Relaxed structures from a DFT study of these cases:
- rock-salt CaO with 1 Ba for Ca in 16 formula units; stress-free
- rock-salt BaO; stress-free

They can include metastable forms, forms that only their symmetry keeps from distorting, and reference structures, such as a clean host or a free molecule. Many lattices were held, and may come from another functional. Learned potentials proposed many of the starting structures, and made any amorphous part.

A crystal, started in the rock salt structure (BaCa15O16), relaxed in PBEsol with the lattice free:
{"group": "Im-3m", "cell": {"a": 9.64}, "sites": [["Ba", "2a", 0, 0, 0], ["Ca", "6b", 0, 0, 0.5], ["Ca", "24h", 0, 0.2531, 0.2531], ["O", "8c", 0.25, 0.25, 0.25], ["O", "12d", 0, 0.25, 0.5], ["O", "12e", 0, 0, 0.2643]]}

A crystal, started in the rock salt structure (BaCa15O16), relaxed in r2SCAN+rVV10 with the lattice free:
{"group": "Im-3m", "cell": {"a": 9.667}, "sites": [["Ba", "2a", 0, 0, 0], ["Ca", "6b", 0, 0, 0.5], ["Ca", "24h", 0, 0.2531, 0.2531], ["O", "8c", 0.25, 0.25, 0.25], ["O", "12d", 0, 0.25, 0.5], ["O", "12e", 0, 0, 0.2646]]}

A crystal, started in the rock salt structure (BaCa15O16), relaxed in LDA with the lattice free:
{"group": "Im-3m", "cell": {"a": 9.524}, "sites": [["Ba", "2a", 0, 0, 0], ["Ca", "6b", 0, 0, 0.5], ["Ca", "24h", 0, 0.2531, 0.2531], ["O", "8c", 0.25, 0.25, 0.25], ["O", "12d", 0, 0.25, 0.5], ["O", "12e", 0, 0, 0.2647]]}
